[HSE06] orthorhombic Cd₂OSe (space group Pnma), (100) slab, slab thickness = 9.0 Å: CBM depth below vacuum = 4.38 eV
[LDA] monoclinic ordered Mg₀.₇₅Zn₀.₂₅O (space group C2/m), neutral Mg-site vacancy (VMg) (site 3 of 3), 32-atom supercell, referenced to the pure elements (remark: doubtful: it includes the strain energy of another functional's geometry): defect formation enthalpy ΔH_f = 8.50 eV
[HSE06] hexagonal Ti₆PtSn₂ (space group P6̄2m), neutral Pt-on-Ti antisite defect (PtTi) (14-fold site), supercell of 27 atoms: D(E) averaged from about 0.4 eV below to about 0.4 eV above E_F = 0.685 states/eV per atom
[BEEF-vdW] hexagonal GdPdSb (space group P6₃mc), (101̄0) slab, slab thickness = 15.8 Å (remark: doubtful: it includes the strain energy of another functional's geometry): specific surface energy = 1.11 J/m2
[r²SCAN+SOC] Sc2NbSi2 (space group P4/mbm): D(E) averaged from about 0.4 eV below to about 0.4 eV above E_F = 0.757 states/eV per atom
[r2SCAN] orthorhombic KSrCaBiO₅ (space group Imm2) (remark: doubtful): hole conductivity effective mass (directional harmonic mean) = 2.384 m0
[LAK] cubic FeAl₂ (space group Fd3̄m), neutral Al-on-Fe antisite defect (AlFe), supercell of 24 atoms: D(E) averaged from about 0.4 eV below to about 0.4 eV above E_F = 0.578 states/eV per atom
[HSE12] tetragonal Zn₂OS (space group I4̄2d), (110) slab, slab thickness = 3.5 Å: calculated bandgap = 4.43 eV [experiment: ZnO0.5S0.5 (alloy): band gap = 2.6 eV (films by pulsed laser deposition and ALD)]
[r2SCAN] orthorhombic Sr₂SnO₄ (space group Cmce), (110) slab, slab thickness = 5.2 Å: CBM depth below vacuum = 1.94 eV
[PET-MAD-S 1.6 (machine-learned potential)] orthorhombic SrLaAgS₂Te (space group Cmcm), neutral Te-on-S antisite defect (TeS), 36-atom supercell, referenced to the pure elements: defect formation enthalpy ΔH_f = 0.84 eV
[HSE06] tetragonal AgCu₂Al₄ (space group I4mm): D(E) averaged from about 0.4 eV below to about 0.4 eV above E_F = 0.290 states/eV per atom
[AM05] CoPt2Pd2 (space group I4/mmm), (110) surface, 7.6 Å film: work function Φ = 5.09 eV
[r2SCAN] YGaSe2 (space group R3m): mean atomic volume = 26.3 Å³/atom
[PBEsol] tetragonal Ti₂Ag₂Cu₂AlGa (space group P4̄m2) (remark: doubtful: the cells may differ in a second way, such as a distortion that only some of them made, so their differences needn't come from the stated change): D(E) averaged from about 0.4 eV below to about 0.4 eV above E_F = 0.566 states/eV per atom
[r2SCAN] trigonal EuAl₂Ge₂ (space group P3̄m1), (112̄0) slab, slab thickness = 6.3 Å: work function Φ = 3.91 eV
[HSE06+D3] Hg6As3PCl4 (space group P1): P–neighbour distance averaged over the 3 closest atoms = 2.398 Å